DFT results

[DFT-r2SCAN] Mg4HgO5 [C2/m]: average distance from the Mg site to its 6 nearest neighbors = 2.145 Å
[DFT-r2SCAN] Zn3Mg3Se5Te [C2/m]: average distance from the Mg site to its 6 nearest neighbors = 2.757 Å
[DFT-PBEsol] Mg5SnSTeSe4 [Cm]: average distance from the Mg site to its 6 nearest neighbors = 2.777 Å